C2SiW (space group P6_3mc), boron substitutional on carbon (4-fold site), 1 in 16 by GGA-PBE → a 3.117 Å, unit-cell parameter c 11.29 Å, average distance from the impurity site to the 4 nearest atoms 2.103 Å, change in cell volume per atom 0.727 %
K4ZnAs2 (space group R-3m), (11-20) surface, 8.5 Å film by r²SCAN → EA 2.33 eV
Ag3Cd (space group P6_3/mmc), (0001) face, 7.1 Å film by GGA-PBE (remark: doubtful: it includes the strain energy of another functional's geometry) → surface energy 0.59 J/m2
CaSiSr (space group Pnma), (0 0 1) face, 9.0 Å film by GGA-PBEsol → mean nearest-neighbor separation 3.008 Å, slab thickness d between the centres of the outermost atoms 7.574 Å, shortest nearest-neighbor distance 2.942 Å
InGaS3 (space group R32) by PBE+D2 (remark: doubtful: it includes the strain energy of another functional's geometry) → formation energy per atom -0.50 eV/atom
Zr6CN5 (space group P2/m), neutral Zr vacancy (site 1 of 4), 24-atom cell by DFT-LDA → density of states within about 0.4 eV of the Fermi energy 0.233 states/eV per atom
ordered Si0.5Ge0.5C (space group P-4m2) by PET-OMAD-S (machine-learned potential) → mean atomic volume 11.1 A^3/atom
ordered AlSe0.5S0.5 (space group P3m1), isolated sheet, 2 layers by HSE06@PBE → ionization energy 6.31 eV